| Formula | Space group | Method | Result |
|---|---|---|---|
| Na4Pu3HfTe8 | R-3m | r²SCAN+rVV10 | product of resistivity and electron mean free path along the least favourable axis 955 ×10⁻¹⁶ Ω m²; current spin polarization 100 % |
| ZrCo4Cu | F-43m | r2SCAN | net magnetic moment μ 0.9 μB/atom |